Computed values

When a free-standing (110) film of 3 cation layers cut from tetragonal (P42/nmc) ZrO2 (indexed on a 3.6 × 3.6 × 5.2 Å cell, bare) is calculated with r²SCAN+rVV10 (remark: this method missed its lab check; the film left that phase as it relaxed, and what it became depends on the search), the change from the bulk in the spacing between cation layers 1 and 2 (counted from the surface, mean of both faces) is 6.7 %.
We ran r²SCAN+rVV10 on an m-Hf0.5Zr0.5O2 (001) slab in vacuum (P21/c, 2 cation layers) (Hf and Zr in alternate planes, in-plane lattice relaxed, with areas as cut, bare) (remark: this method missed its lab check; the film left that phase as it relaxed, and what it became depends on the search) and found that its change from the bulk in the spacing between cation layers 1 and 2 (counted from the surface, mean of both faces) is -7.6 %.
We ran r²SCAN+rVV10 on a slab model of the orthorhombic Pca21 HfO2 (110) surface (free-standing, 7 cation layers) (polar axis c, bare) (remark: this method missed its lab check) and found that its change from the bulk in the spacing between cation layers 1 and 2 (counted from the face with the higher vacuum level) is -11.3 %, its change from the bulk in the spacing between cation layers 2 and 3 (counted from the face with the higher vacuum level) is 6.0 %, its change from the bulk in the spacing between cation layers 3 and 4 (counted from the face with the higher vacuum level) is -0.7 %, its change from the bulk in the spacing between cation layers 4 and 5 (counted from the face with the higher vacuum level) is -2.8 %, its change from the bulk in the spacing between cation layers 5 and 6 (counted from the face with the higher vacuum level) is 6.9 % and its change from the bulk in the spacing between cation layers 6 and 7 (counted from the face with the higher vacuum level) is -16.8 %.